Calculated properties

formula  space group  method  screening parameter [Å⁻¹]
Lu2Si2O7  C2/m  a fit to the RPA's screening (on r²SCAN's bands)  1.45
MgGaAlTe$_4$  I$\bar{4}$  a fit to the RPA's screening (on r²SCAN's bands)  1.12
sphalerite ZnSe  -  a fit to the RPA's screening (on r²SCAN's bands)  1.22
GaNbO$_4$  C2/m  a fit to the RPA's screening (on r²SCAN's bands)  1.39
Pb$_6$WO$_6$(BO$_3$)$_2$  Cmcm  a fit to the RPA's screening (on r²SCAN's bands)  1.27
BaAu$_2$SiSe$_4$  I222  a fit to the RPA's screening (on r²SCAN's bands)  1.22
Ra$_4$OF$_6$  P4$_2$/nmc  a fit to the RPA's screening (on r²SCAN's bands)  1.31
Zr$_3$SnO$_8$  P$\bar{4}$3m  a fit to the RPA's screening (on r²SCAN's bands)  1.49